Within r²SCAN-D4//ωB97X-D3(BJ), an intermediate of the vapour-phase ligand exchange VCl$_{4}$ + Al(N(CH$_{3}$)$_{2}$)3 -> V(N(CH$_{3}$)$_{2}$)Cl$_{3}$ + Al(N(CH$_{3}$)$_{2}$)2Cl (doublet, with both the old and the new bonds, off the path) (remark: not checked against measurements) is found to have a H − H(separated reactants) at 298 K of -136.8 kJ/mol.
Within PBE0-D3(BJ)//ωB97X-D3(BJ), the pre-reactive complex for the protonolysis reaction BCl$_{2}$OH + H$_{2}$O → BCl(OH)$_{2}$ + HCl in the gas phase (S = 0) (remark: not checked against measurements) is found to have a H − H(separated reactants) at 298 K of -33.0 kJ/mol.
Within PW6B95-D3(BJ)//ωB97X-D3(BJ) (ωB97X-V for some structures), the product complex of the gas-phase abstraction Ru(chd)(CO)3 + O → Ru(cyclo[CH2CHCHCHCHCH])(CO)3 + OH (triplet; chd: 1,3-cyclohexadiene) (remark: not checked against measurements) is found to have a H − H(separated reactants) at 298 K of -232.2 kJ/mol.
the pre-reactive complex for the protonolysis reaction Sn(CH$_{3}$O)$_{3}$Cl + CH$_{3}$OH → Sn(CH$_{3}$O)$_{4}$ + HCl in the gas phase (S = 0) was studied in r²SCAN-D4//ωB97X-D3(BJ) (remark: not checked against measurements), where its H − H(separated reactants) at 298 K equals -51.6 kJ/mol.
Within ωB97M-V//ωB97X-D3(BJ), the reactant complex of the gas-phase insertion Al(CH3)2Cl + GeH2 → Al(GeH2Cl)(CH3)2 (singlet) (remark: not checked against measurements) is found to have a H − H(separated reactants) at 298 K of -103.7 kJ/mol.
the product-side complex on the gas-phase ligand-exchange pathway from TaH$_{2}$Br$_{3}$ + AlH$_{3}$ to TaH$_{3}$Br$_{2}$ + AlH$_{2}$Br (S = 0) was studied in PBE0-D3(BJ)//ωB97X-D3(BJ) (remark: not checked against measurements), where its H − H(separated reactants) at 298 K equals -173.4 kJ/mol.
the reactant complex of the gas-phase ligand exchange Rh(hfac)(CO)2 + AlCl3 → RhCl(CO)2 + Al(hfac)Cl2 (singlet; hfac: hexafluoroacetylacetonate) was studied in PW6B95-D3(BJ)//ωB97X-D3(BJ) (remark: not checked against measurements), where its H − H(separated reactants) at 298 K equals -76.1 kJ/mol.
the product complex of the gas-phase ligand exchange Pt(CH3)2(cod) + AlI3 → Pt(CH3)(cod)I + Al(CH3)I2 (singlet; cod: 1,5-cyclooctadiene) was studied in ωB97M-V//ωB97X-D3(BJ) (remark: not checked against measurements), where its H − H(separated reactants) at 298 K equals -117.8 kJ/mol.
Within r²SCAN-D4//ωB97X-D3(BJ), the product complex of the gas-phase protolysis W((CH3)3CN)2(N(CH3)2)2 + CH3OH → W((CH3)3CN)2(N(CH3)2)(CH3O) + HN(CH3)2 (S = 0) (remark: not checked against measurements) is found to have a H − H(separated reactants) at 298 K of -73.6 kJ/mol.
Within PBE0-D3(BJ)//ωB97X-D3(BJ), the product complex of the gas-phase protolysis Pt(CH3)3Cp + HI → Pt(CH3)3I + CpH (S = 0) (remark: not checked against measurements) is found to have a H − H(separated reactants) at 298 K of -59.3 kJ/mol.
Within PBE0-D3(BJ)//ωB97X-D3(BJ), an intermediate of the gas-phase ligand exchange Ru(CH2CHCH2)2(cod) + BH3 → RuH(CH2CHCH2)(cod) + BH2CH2CHCH2 (singlet, with both the old and the new bonds; cod: 1,5-cyclooctadiene) (remark: not checked against measurements) is found to have a H − H(separated reactants) at 298 K of -94.8 kJ/mol.
Within PW6B95-D3(BJ)//ωB97X-D3(BJ), the pre-reactive complex for the protonolysis reaction Hf(NH$_{2}$)$_{3}$Cl + NH$_{3}$ → Hf(NH$_{2}$)$_{4}$ + HCl in the gas phase (S = 0) (remark: not checked against measurements) is found to have a H − H(separated reactants) at 298 K of -60.5 kJ/mol.